First-principles data

We ran rev-vdW-DF2 on ordered SnS0.5Se0.25Te0.25 (space group No. 6) and found that its mean distance from the Sn site to its first shell of neighbours is 2.730 Å.

We ran DFT (PBEsol) on GeSn6C (space group No. 6) and found that its mean distance from the Sn site to its first shell of neighbours is 2.706 Å.